{"formula": "reaction Al(CH3CH(CH2)CH3)3I* → Al(CH3CH(CH2)CH3)2I* + CH3CH(CH2)CH3* on Al/Cu-terminated θ-CuAl2(101)", "xc": "r2SCAN+rVV10//rev-vdW-DF2", "remark": "this method puts whole depositions too far uphill", "reaction energy E_rxn, non-interacting separate adsorbates [eV]": -0.76}
{"formula": "rhombohedral perovskite lanthanum aluminate", "case": "migration of the K interstitial, path: the lowest for long-range travel, charge +1", "xc": "r2SCAN", "remark": "rough, as the host's stress is far from linear; a rival form or path lies close; not checked against measurements", "energy barrier to migration with the cell volume changed hydrostatically by -1.5% [eV]": 1.550, "energy barrier to migration with the cell volume changed hydrostatically by +1.5% [eV]": 1.361, "migration energy at +2% biaxial strain in the (001) plane [eV]": 1.210}